Ga3Bi5 (space group C2/m) by r2SCAN+rVV10 -> volumetric mass density 8.84 g/cc, ΔE vs. competing phases 16 meV atom⁻¹, E_coh per atom 2.71 eV/atom, density of states at the Fermi level 0.13 per eV per atom